DFT results

| compound | symmetry | functional | result |
|---|---|---|---|
| La2Al2Ge | Cmcm | r²SCAN | bulk modulus B 67 GPa |
| NaAlSi2O6 jadeite | - | r²SCAN | average Bader volume of Na 7.6 Å^3; average Bader volume of Al 3.3 Å^3; average Bader volume of Si 2.7 Å^3; average Bader volume of O 14.1 Å^3 |
| PrOBr | P4/nmm | r²SCAN | principal EFG component Vzz at the O site 0.34 ×10²¹ V/m²; ηQ(O) 0.00; O quadrupolar coupling magnitude 0.208 MHz; position of the highest-frequency peak in the oxygen NQR spectrum 0.062 MHz; principal EFG component Vzz at the Br site -4.27 ×10²¹ V/m²; ηQ(Br) 0.00 |
| YCuIn | P63/mmc | r²SCAN | E_form -0.44 eV per atom |
| MgOs3B4 | Cmcm | r²SCAN | N(EF) with SOC 0.30 per eV per atom; E_coh (SOC) 6.47 eV per atom |
| Rb2CaP4O12 | I-4 | r²SCAN | energy above the hull (EAH) 1 meV per atom; cohesive energy 5.28 eV per atom; mass density 3.09 g/cm^3 |
| C15H16IN3O5 | P-1 | r2SCAN+rVV10 | number of 2p electrons per carbon atom in filled states 2.7; band center ε_2p − E_VBM of occupied C states -4.73 eV; number of 1s electrons per hydrogen atom in filled states 0.7; band center ε_1s − E_VBM of occupied H states -5.09 eV; number of 2p electrons per oxygen atom in filled states 4.4; band center ε_2p − E_VBM of occupied O states -3.66 eV |
| LaAuGa | C2/m | r²SCAN | L* 78; a* -2; b* 6; colour coordinate C* (CIELAB) 7 |